First-principles data

Calculations on Pr2S5Zr (Pnma) with r2SCAN (remark: 4f levels left out) yield a calculated band gap of 1.36 eV.

Calculations on CaCoO3 (C2/c) with HSE06 yield a calculated band gap of 0.00 eV.

Calculations on CaPdAl3 (Pnma) with r2SCAN yield a calculated band gap of 0.00 eV.

Calculations on Cs2Tl2IrO4 (C2/m) with r2SCAN+rVV10 yield a calculated band gap of 0.90 eV.

With r2SCAN, we obtain for Ag2In3Y3 (P-62m) a calculated band gap of 0.00 eV.

Calculations on AlHS2 (Cmc2_1) with HSE06 yield a calculated band gap of 2.83 eV.

With HSE06, we obtain for Cu2S3SeSiZn (Cm) a calculated band gap of 2.28 eV.

With HSE06, we obtain for NaScBr3 (P-1) a calculated band gap of 1.15 eV.